Calculated properties

hexagonal Hf6Zr2Fe intermetallic in P-62m was studied in DFT-r2SCAN, where its density of states at the Fermi energy equals 1.14 per eV per atom.

Within DFT-r2SCAN, orthorhombic Ba3Pd2Sn7 intermetallic in Cmmm is found to have a density of states at the Fermi energy of 0.55 per eV per atom.

tetragonal MgPd4Au3 intermetallic in I4/mmm was studied in DFT-r2SCAN, where its density of states at the Fermi energy equals 0.35 per eV per atom.

Within DFT-r2SCAN, rhombohedral LaCuAu4Ga2 intermetallic in R-3m is found to have a density of states at the Fermi energy of 0.34 per eV per atom.

trigonal YCo2ZnGe2 (yttrium cobalt zinc germanide) in P-3m1 was studied in DFT-r2SCAN, where its density of states at the Fermi energy equals 0.51 per eV per atom.

Within DFT-r2SCAN, orthorhombic Cu4AuGa2 intermetallic in Immm is found to have a density of states at the Fermi energy of 0.31 per eV per atom.

BaAg2Sn in R-3m was studied in DFT-r2SCAN, where its density of states at the Fermi energy equals 0.29 per eV per atom.

orthorhombic Mg5Pt6Sb (magnesium platinum antimonide) in Immm was studied in DFT-r2SCAN, where its density of states at the Fermi energy equals 0.25 per eV per atom.